orthorhombic Os$_5$Ir in Amm2 / TM (remark: doubtful: it includes the strain energy of another functional's geometry) / formation energy -0.01 eV per atom
LaYFe2CSi2 in Cm, -2.4% uniaxial strain along [010] / r2SCAN+SOC / computed band gap 0.00 eV
ScTi2Cr3 in P4/mmm, +1.2% biaxial strain in the (001) plane / SevenNet-l3i5 (machine-learned potential) / energy relative to the unstrained cell 2.352 meV/atom / mean in-plane stress, positive in tension 2.076 GPa
cubic FeIrPtGa in F$\bar{4}$3m, with the lattice vectors of FeIrNiGa / optB88-vdW / density of states within about 0.2 eV of the Fermi level 1.020 states/eV per atom / mean Fermi velocity 2.157 10⁵ m/s / spin polarisation near the Fermi level -76.93 % / largest spin moment on one atom 2.780 μB
Ba5Bi2OSe in P4/mmm / r²SCAN / mean electron effective mass 0.25 electron masses
rock-salt yttrium monoselenide, -1.6% uniaxial strain parallel to [001] / SOGGA / computed band gap 0.00 eV [observed: unstrained YSe (Fm-3m): band gap 0 eV (a metal, no gap)]
monoclinic Nb$_6$C$_5$ / r²SCAN / elastic Debye temperature 674.6 K
orthorhombic CaMo$_2$O$_5$ in Pmmn / PBEsol / volume 12.8 Å³ per atom